GaAs, defect pair of an As antisite on the Ga site and an O-for-As substitution
functional: r2SCAN meta-GGA
complex binding energy for As_Ga⁰ + O_As⁺ → (As_Ga-O_As)⁺ (positive if bound): 1.96 eV

alpha-Al2O3 (R-3c), La on Al's site next to Zn on Al's site
functional: PBE0
remark: the host may rearrange around La_Al–Zn_Al(+2)
complex binding energy for La_Al⁺ + Zn_Al⁺ → (La_Al-Zn_Al)²⁺ (positive if bound): 0.54 eV